With HSE06 on r2SCAN geometries, we obtain for an O atom (bonded to 3 In and 1 Zn at 1.98 to 2.25 Å) in low-density amorphous InGaZnO4 (5.53 g/cm³) (no defects, quench #5) (remark: such values missed their lab check; a learned potential made the glass) a NQCC C_Q for ¹⁷O of 1.64 MHz.